Computed values

According to DD-RSH-CAM, a rhodium atom occupying an antimony lattice site in stibnite (antimony(III) sulfide) (Wyckoff 4c, CN = 5 (S), d_avg = 2.70 Å) (remark: this charge state isn't settled) has a nearest-neighbour distance dNN of Rh (neighbour: S), charge +2 of 2.23 angstrom, a magnitude of the Rh displacement from its lattice site for defect charge +2 of 0.45 angstrom, a nearest-neighbour distance dNN of Rh (neighbour: S), charge 0 of 2.23 angstrom, a magnitude of the Rh displacement from its lattice site for defect charge 0 of 0.34 angstrom, a nearest-neighbour distance dNN of Rh (neighbour: S), charge -2 of 2.32 angstrom and a magnitude of the Rh displacement from its lattice site for defect charge -2 of 0.38 angstrom.